DFT results

When electrons as charge carriers in Sb2O(SO4)(TeO3) in P-1 is calculated with r2SCAN + SOC, the Seebeck coefficient at 600 K and a carrier concentration of 1e+18 cm⁻³ is -724 μV K⁻¹, the Seebeck coefficient at 600 K and a carrier concentration of 1e+19 cm⁻³ is -526 μV K⁻¹, the Seebeck coefficient at 600 K and a carrier concentration of 1e+20 cm⁻³ is -328 μV K⁻¹ and the Seebeck coefficient at 600 K and a carrier concentration of 1e+21 cm⁻³ is -133 μV K⁻¹.
When valence-band holes in Ag2Al2Se3S in C2 is calculated with r2SCAN + SOC, the Seebeck coefficient at 600 K and a carrier concentration of 1e+18 cm⁻³ is 754 μV K⁻¹, the Seebeck coefficient at 600 K and a carrier concentration of 1e+19 cm⁻³ is 556 μV K⁻¹, the Seebeck coefficient at 600 K and a carrier concentration of 1e+20 cm⁻³ is 360 μV K⁻¹ and the Seebeck coefficient at 600 K and a carrier concentration of 1e+21 cm⁻³ is 172 μV K⁻¹.
We ran HSE06 + SOC on valence-band holes in SrYCuTe2Se in Cmcm and found that its Seebeck coefficient at 600 K and a carrier concentration of 1e+18 cm⁻³ is 528 μV K⁻¹, its Seebeck coefficient at 600 K and a carrier concentration of 1e+19 cm⁻³ is 336 μV K⁻¹, its Seebeck coefficient at 600 K and a carrier concentration of 1e+20 cm⁻³ is 173 μV K⁻¹ and its Seebeck coefficient at 600 K and a carrier concentration of 1e+21 cm⁻³ is 53 μV K⁻¹.
When holes in Ga8As7N in F-43m is calculated with r2SCAN + SOC (remark: The undoped crystal's own electrons and holes change the coefficient by 10 μV/K or more up to 10²⁰ per cm³ at 300 K, up to 10²⁰ at 600 K and up to 10²⁰ at 900 K, and the second set's often at heavier doping and lower temperature too. Those values, of which some even have their sign reversed, hang on the overlap, and on giving electrons and holes the same relaxation time. r2SCAN can close a real gap. HSE06 gives these bands no gap), the Seebeck coefficient at 600 K and a carrier concentration of 1e+18 cm⁻³ is -9 μV K⁻¹, the Seebeck coefficient at 600 K and a carrier concentration of 1e+19 cm⁻³ is -5 μV K⁻¹, the Seebeck coefficient at 600 K and a carrier concentration of 1e+20 cm⁻³ is 40 μV K⁻¹ and the Seebeck coefficient at 600 K and a carrier concentration of 1e+21 cm⁻³ is 82 μV K⁻¹.
We ran HSE06 + SOC on valence-band holes in LaAg(CO3)2 in C2/c (remark: The holes are so heavy that they may hop rather than move in bands, which the calculation assumes) and found that its Seebeck coefficient at 600 K and a carrier concentration of 1e+18 cm⁻³ is 828 μV K⁻¹, its Seebeck coefficient at 600 K and a carrier concentration of 1e+19 cm⁻³ is 630 μV K⁻¹, its Seebeck coefficient at 600 K and a carrier concentration of 1e+20 cm⁻³ is 431 μV K⁻¹ and its Seebeck coefficient at 600 K and a carrier concentration of 1e+21 cm⁻³ is 228 μV K⁻¹.
We ran r2SCAN + SOC on valence-band holes in PdP2 (palladium diphosphide) in C2/c (remark: The undoped crystal's own electrons and holes change the coefficient by 10 μV/K or more up to 10¹⁸ per cm³ at 600 K and up to 10¹⁹ at 900 K, and the second set's often at heavier doping and lower temperature too. Those values, of which some even have their sign reversed, hang on the gap, and on giving electrons and holes the same relaxation time. r2SCAN usually makes a gap too narrow. HSE06 gives these bands a gap of 0.99 eV) and found that its Seebeck coefficient at 600 K and a carrier concentration of 1e+18 cm⁻³ is 249 μV K⁻¹, its Seebeck coefficient at 600 K and a carrier concentration of 1e+19 cm⁻³ is 494 μV K⁻¹, its Seebeck coefficient at 600 K and a carrier concentration of 1e+20 cm⁻³ is 307 μV K⁻¹ and its Seebeck coefficient at 600 K and a carrier concentration of 1e+21 cm⁻³ is 123 μV K⁻¹.
When electrons in SbO(PO4) in C2/c is calculated with r2SCAN + SOC, the Seebeck coefficient at 600 K and a carrier concentration of 1e+18 cm⁻³ is -526 μV K⁻¹, the Seebeck coefficient at 600 K and a carrier concentration of 1e+19 cm⁻³ is -330 μV K⁻¹, the Seebeck coefficient at 600 K and a carrier concentration of 1e+20 cm⁻³ is -149 μV K⁻¹ and the Seebeck coefficient at 600 K and a carrier concentration of 1e+21 cm⁻³ is -44 μV K⁻¹.
When electrons in CuAlSeS in I212121 is calculated with HSE06 + SOC, the Seebeck coefficient at 600 K and a carrier concentration of 1e+18 cm⁻³ is -411 μV K⁻¹, the Seebeck coefficient at 600 K and a carrier concentration of 1e+19 cm⁻³ is -225 μV K⁻¹ and the Seebeck coefficient at 600 K and a carrier concentration of 1e+20 cm⁻³ is -107 μV K⁻¹.